Calculated properties

crystal; symmetry; method; result
TiNbCo4; F-43m; r²SCAN; enthalpy of formation -0.12 eV/atom
Y3RuAl3Ge2; P-62m; r²SCAN; "reflectance at 450 nm 52 %; reflectance at 550 nm 46 %; reflectance at 633 nm 48 %; reflectance at 650 nm 47 %"
TiMo2Ga; Ama2; r²SCAN; cell volume per atom 15.3 A^3/atom
ZrFe10Si2; Immm; r²SCAN; "⟨q_Bader⟩(Zr) 1.63 e; ⟨q_Bader⟩(Fe) -0.06 e; ⟨q_Bader⟩(Si) -0.53 e"
Na2Ag2PaTe4; C2/m; r2SCAN+rVV10; "number of 4d electrons per silver atom in filled states 9.9; centroid of the occupied Ag 4d PDOS (E_VBM = 0) -4.61 eV; number of 6d electrons per protactinium atom in filled states 2.6; number of 5f electrons per protactinium atom in filled states 1.9; centroid of the occupied Pa 5f PDOS (E_VBM = 0) -0.69 eV; number of 5s electrons per tellurium atom in filled states 1.7"
Cs2Mg(H2P2O7)2·2H2O; P-1; HSE06; computed electronic band gap 7.30 eV
La2TiIr4Ga3; P-4m2; r²SCAN; cell volume per atom 19.1 A^3/atom
C24H18N10O10; P-1; r2SCAN+rVV10; "electron DOS effective mass 4.5 m₀; Nc at 300 K 2.4e+20 cm⁻³; energy separation to the next conduction band 0.03 eV; hole density-of-states effective mass 18 m₀; effective density of states in the valence band at 300 K 1.9e+21 cm⁻³; ΔE(VB1–VB2) 0.59 eV"